Calculated properties

When KLiSi2O5 (P2_1) is calculated with DFT-r2SCAN, the shear modulus is 35.7 GPa, the Young's modulus is 84.9 GPa, the Poisson ratio is 0.19, the density is 2.57 g/cm³, the hydrostatic bulk modulus is 44.1 GPa and the universal anisotropy index is 0.61.